First-principles data

compound, space group, system, method, remark, result
MnIr2Ni6, P-1, -, MACE-MPA-0 (machine-learned potential), not the ground state, volume 12.1 Å³ per atom
Hf3P (hafnium phosphide), "I-4, #82", "Ti at the Hf position (14-fold site), dopant: Ti, 4.17%", GGA-PBEsol, -, density of states within about 0.4 eV of the Fermi level 0.719 states/eV per atom
Ca2CuZn4Ge3, P-4m2, "neutral Ge vacancy (4-fold site), 30-atom cell, from the pure elements", MACE-MPA-0 (machine-learned potential), -, formation energy 0.70 eV
CaTcF6 (calcium technetium fluoride), "Fm-3m, #225", "neutral Tc vacancy, 32-atom supercell, referenced to the pure elements", LDA, -, formation energy 12.32 eV